c-Si, As<sub>i</sub>, N↑ − N↓ equivalent to 0 μB at q = +3 and 1 μB at q = +2 / HSE06 (remark: the same atoms are lower as another defect; it has rearranged away from the named sites; one charge is never the lowest (negative U)) / E(3+/2+) - E<sub>VBM</sub>: 0.42 eV / E<sub>CBM</sub> - E(3+/2+): 0.72 eV